Calculations on Ge3N4 in I-43d, cubic with r2SCAN meta-GGA yield an αV/3 at 300 K (r2SCAN, full QHA) of 2.7 ppm/°C and a degree of cancellation of the positive thermal expansivity contribution by negative-γ phonon modes at T = 300 K (r2SCAN meta-GGA) of 2 %. With r2SCAN meta-GGA, we obtain for Al3Re2W2 in I4/mmm, tetragonal an αV/3 at 300 K (r2SCAN, full QHA) of 6.7 ppm/°C and a degree of cancellation of the positive thermal expansivity contribution by negative-γ phonon modes at T = 300 K (r2SCAN meta-GGA) of 0.00 %. Calculations on GaNiTa in F-43m, cubic with r2SCAN meta-GGA yield an αV/3 at 300 K (r2SCAN, full QHA) of 7.0 ppm/°C and a degree of cancellation of the positive thermal expansivity contribution by negative-γ phonon modes at T = 300 K (r2SCAN meta-GGA) of 0.00 %. Calculations on La6Mg23Bi in Fm-3m with r2SCAN meta-GGA yield an αV/3 at 300 K (r2SCAN, full QHA) of 17.5 ppm/°C, a degree of cancellation of the positive thermal expansivity contribution by negative-γ phonon modes at T = 300 K (r2SCAN meta-GGA) of 0.00 % and a high-temperature limit of αK_T calculated with r²SCAN of 1.96 MPa/K. Calculations on gamma-CuTi with r2SCAN meta-GGA yield an αV/3 at 300 K (r2SCAN, full QHA) of 10.6 ppm/°C, a degree of cancellation of the positive thermal expansivity contribution by negative-γ phonon modes at T = 300 K (r2SCAN meta-GGA) of 0.00 % and a per-kelvin thermal expansion mismatch stress on a silicon wafer (using the r2SCAN expansivity) of 1.87 MPa/K. With r2SCAN meta-GGA, we obtain for rhombohedral ScCuO2 an αV/3 at 300 K (r2SCAN, full QHA) of 3.7 ppm/°C, a degree of cancellation of the positive thermal expansivity contribution by negative-γ phonon modes at T = 300 K (r2SCAN meta-GGA) of 37 % and a lattice heat conductivity over linear thermal expansivity (λ_lat/α) at 300 K with the r2SCAN functional of 6.25 MW/m. With r2SCAN meta-GGA, we obtain for spinel Co2MgO4 an αV/3 at 300 K (r2SCAN, full QHA) of 4.6 ppm/°C, a degree of cancellation of the positive thermal expansivity contribution by negative-γ phonon modes at T = 300 K (r2SCAN meta-GGA) of 5 % and a lattice heat conductivity over linear thermal expansivity (λ_lat/α) at 300 K with the r2SCAN functional of 14.24 MW/m. Calculations on CoYC in P4_2/mmc, tetragonal with r2SCAN meta-GGA yield an αV/3 at 300 K (r2SCAN, full QHA) of 5.6 ppm/°C and a degree of cancellation of the positive thermal expansivity contribution by negative-γ phonon modes at T = 300 K (r2SCAN meta-GGA) of 12 %. Calculations on Zn3Co in P6_3/mmc, hexagonal with r2SCAN meta-GGA yield an αV/3 at 300 K (r2SCAN, full QHA) of 19.8 ppm/°C, a degree of cancellation of the positive thermal expansivity contribution by negative-γ phonon modes at T = 300 K (r2SCAN meta-GGA) of 0.00 % and a mean linear CTE mismatch with 21 × 10⁻⁶/K at 300 K (r2SCAN) of 3.2 ppm/°C. With r2SCAN meta-GGA, we obtain for Hf2LiN3 in Immm, orthorhombic an αV/3 at 300 K (r2SCAN, full QHA) of 9.6 ppm/°C and a degree of cancellation of the positive thermal expansivity contribution by negative-γ phonon modes at T = 300 K (r2SCAN meta-GGA) of 0.00 %. Calculations on Fe5Zr in F-43m, cubic with r2SCAN meta-GGA yield an αV/3 at 300 K (r2SCAN, full QHA) of 8.7 ppm/°C and a degree of cancellation of the positive thermal expansivity contribution by negative-γ phonon modes at T = 300 K (r2SCAN meta-GGA) of 0.00 %. With r2SCAN meta-GGA, we obtain for RhBO3 in R-3c, rhombohedral an αV/3 at 300 K (r2SCAN, full QHA) of 4.3 ppm/°C, a degree of cancellation of the positive thermal expansivity contribution by negative-γ phonon modes at T = 300 K (r2SCAN meta-GGA) of 4 % and a lattice heat conductivity over linear thermal expansivity (λ_lat/α) at 300 K with the r2SCAN functional of 14.93 MW/m. With r2SCAN meta-GGA, we obtain for Zn4B6O13 in I-43m an αV/3 at 300 K (r2SCAN, full QHA) of 3.3 ppm/°C and a degree of cancellation of the positive thermal expansivity contribution by negative-γ phonon modes at T = 300 K (r2SCAN meta-GGA) of 2 %. With r2SCAN meta-GGA, we obtain for Li2Ni5TiO8 in Immm an αV/3 at 300 K (r2SCAN, full QHA) of 12.0 ppm/°C and a degree of cancellation of the positive thermal expansivity contribution by negative-γ phonon modes at T = 300 K (r2SCAN meta-GGA) of 0.00 %. Calculations on ScAuO2 in R-3m, rhombohedral with r2SCAN meta-GGA yield an αV/3 at 300 K (r2SCAN, full QHA) of 5.8 ppm/°C, a degree of cancellation of the positive thermal expansivity contribution by negative-γ phonon modes at T = 300 K (r2SCAN meta-GGA) of 12 % and a lattice heat conductivity over linear thermal expansivity (λ_lat/α) at 300 K with the r2SCAN functional of 3.11 MW/m. With r2SCAN meta-GGA, we obtain for Ta3V2WC in Fd-3m an αV/3 at 300 K (r2SCAN, full QHA) of 5.3 ppm/°C and a degree of cancellation of the positive thermal expansivity contribution by negative-γ phonon modes at T = 300 K (r2SCAN meta-GGA) of 0.00 %.